Computed values

compound, space group, functional, result
NiO6RuSr2, "Fm-3m, no. 225", r2SCAN+U, Sr 4d partial density of states at the Fermi level per eV per Sr atom 0.067; Ni 3d partial density of states at the Fermi level per eV per Ni atom 0.067; Ru 4d partial density of states at the Fermi level per eV per Ru atom 1.54; O 2p partial density of states at the Fermi level per eV per O atom 0.39
Sc3Nb, I4/mmm, r²SCAN, interband contribution to ε2 at 0.5 eV 69; interband contribution to ε2 at 0.75 eV 68; interband contribution to ε2 at 1 eV 51; interband contribution to ε2 at 1.25 eV 39; interband contribution to ε2 at 1.5 eV 29; interband contribution to ε2 at 2 eV 17